First-principles data

Q: What does PBEsol give for chalcopyrite zinc germanium arsenide ((001) plane strained biaxially by +4.5%)?
A: The total energy per atom referenced to zero strain is 26.10 meV/atom and the average in-plane stress (tensile positive) is 3.980 GPa.

Task: estimate the PET-OMat-S (machine-learned potential) result for TiNbRu2 (space group P4/mmm, tetragonal) (uniaxial strain ε = -2.25% along [110]).
Answer: total energy per atom referenced to zero strain 4.799 meV/atom and applied uniaxial stress (σ > 0 for tension) -4.403 GPa

Task: estimate the MACE-MPA-0 (machine-learned potential) result for ZrTaC2 (space group R-3m, rhombohedral) (+2.4% [0001]/[1-100] shear strain).
Answer: total energy per atom referenced to zero strain 5.122 meV/atom and τ_shear 5.707 GPa

Task: estimate the LDA result for LiCl (space group P63mc) (+4.5% shear strain between [0001] and [11-20]).
Answer: total energy per atom referenced to zero strain 1.198 meV/atom and τ_shear 0.435 GPa

Q: What does PET-OMat-S (machine-learned potential) give for pyrite-type ruthenium ditelluride ((001) plane strained biaxially by +2%)?
A: The total energy per atom referenced to zero strain is 13.99 meV/atom and the average in-plane stress (tensile positive) is 4.784 GPa.

Q: What does r²SCAN give for bromargyrite (silver bromide) ((111) plane strained biaxially by +0.5%)?
A: The total energy per atom referenced to zero strain is 0.106 meV/atom and the average in-plane stress (tensile positive) is 0.161 GPa.

Task: estimate the PET-OMAD-S+D3(BJ) (machine-learned potential) result for SrBaZr2O6 (space group P4/mmm, tetragonal) (uniaxial strain ε = +0.75% along [100]).
Answer: total energy per atom referenced to zero strain 0.730 meV/atom and applied uniaxial stress (σ > 0 for tension) 2.192 GPa

Task: estimate the PET-MAD-S 1.6 (machine-learned potential) result for CsAu3O2 (space group P-3m1, trigonal) ((10-10) plane strained biaxially by -2.25%) (remark: doubtful: it relaxed to a cell whose proportions differ from the given one's by over 8%).
Answer: total energy per atom referenced to zero strain 0.465 meV/atom and average in-plane stress (tensile positive) -0.343 GPa

Task: estimate the PET-MAD-S 1.6 (machine-learned potential) result for Nb3W3Co6Ag (space group Cm, monoclinic) (+6.75% [010]/[001] shear strain).
Answer: total energy per atom referenced to zero strain 16.24 meV/atom and τ_shear 5.621 GPa

Q: What does PET-OMAD-S (machine-learned potential) give for Co3NiSi8 (space group R-3m, rhombohedral) (uniaxial strain ε = -1% along [11-20])?
A: The total energy per atom referenced to zero strain is 0.849 meV/atom and the applied uniaxial stress (σ > 0 for tension) is -2.153 GPa.

Q: What does PET-OMAD-S (machine-learned potential) give for Cd3SSe2 (space group R3, rhombohedral) ((0001) plane strained biaxially by +3%)?
A: The total energy per atom referenced to zero strain is 12.57 meV/atom and the average in-plane stress (tensile positive) is 2.437 GPa.

Q: What does PBEsol give for InGaScAlO6 (space group Cm, monoclinic) (+3% [010] uniaxial strain, lateral dimensions fixed)?
A: The total energy per atom referenced to zero strain is 8.197 meV/atom and the applied uniaxial stress (σ > 0 for tension) is 8.166 GPa.

Task: estimate the PET-OMat-S (machine-learned potential) result for rhombohedral barium titanate (uniaxial strain ε = -3% along [0001]).
Answer: total energy per atom referenced to zero strain 8.018 meV/atom and applied uniaxial stress (σ > 0 for tension) -6.562 GPa

Task: estimate the PBE result for RuGe (space group Pm-3m, cubic) (+2.4% [001] uniaxial strain, lateral dimensions fixed) (remark: doubtful).
Answer: total energy per atom referenced to zero strain 9.064 meV/atom

Q: What does PET-OMat-S (machine-learned potential) give for HfO2 (space group P42/nmc) (+1.5% biaxial strain in the (110) plane)?
A: The total energy per atom referenced to zero strain is 5.876 meV/atom and the average in-plane stress (tensile positive) is 5.311 GPa.

Q: What does PBE give for HgZnSSe (space group R3m, rhombohedral) (uniaxial strain ε = -1.2% along [0001])?
A: The total energy per atom referenced to zero strain is 0.918 meV/atom and the applied uniaxial stress (σ > 0 for tension) is -0.884 GPa.

Q: What does PBEsol give for HfMoSi (space group Pnma) (+4.5% biaxial strain in the (001) plane, other dimensions held)?
A: The total energy per atom referenced to zero strain is 84.33 meV/atom and the average in-plane stress (tensile positive) is 16.91 GPa.

Task: estimate the MACE-MPA-0+D3(BJ) (machine-learned potential) result for HfZrTi2O8 (space group Pm, monoclinic) ((001) plane strained biaxially by +2%, remaining dimensions unchanged).
Answer: total energy per atom referenced to zero strain 13.72 meV/atom and average in-plane stress (tensile positive) 8.905 GPa

Q: What does GFN1-xTB (tight binding) give for a two-dimensional structure of W2MoS4Se2 (+3% in-plane biaxial strain)?
A: The total energy per atom referenced to zero strain is 19.88 meV/atom and the average in-plane stress σ_2D (+ tensile, − compressive) is 3.283 N/m.

Q: What does PBEsol give for CuCoTiO4 (space group Imma) (-0.5% biaxial strain in the (001) plane)?
A: The total energy per atom referenced to zero strain is 0.471 meV/atom and the average in-plane stress (tensile positive) is -1.322 GPa.

Q: What does PET-OMat-S (machine-learned potential) give for BaCoOSe (space group Cmcm, orthorhombic) ((001) plane strained biaxially by +2.4%)?
A: The total energy per atom referenced to zero strain is 8.361 meV/atom and the average in-plane stress (tensile positive) is 2.400 GPa.

Task: estimate the r²SCAN result for Zr3Si3N8 (space group R3, rhombohedral) ((0001) plane strained biaxially by +2.4%).
Answer: total energy per atom referenced to zero strain 11.23 meV/atom and average in-plane stress (tensile positive) 6.158 GPa

Q: What does PET-MAD-S 1.6 (machine-learned potential) give for PdAg2Cu3Sn2 (space group Pm, monoclinic) (uniaxial strain ε = -0.8% along [100])?
A: The total energy per atom referenced to zero strain is 0.226 meV/atom and the applied uniaxial stress (σ > 0 for tension) is -0.577 GPa.

Task: estimate the r²SCAN result for strontium magnesium tungstate (space group Fm-3m, cubic) ((001) plane strained biaxially by +2.4%).
Answer: total energy per atom referenced to zero strain 11.57 meV/atom and average in-plane stress (tensile positive) 6.179 GPa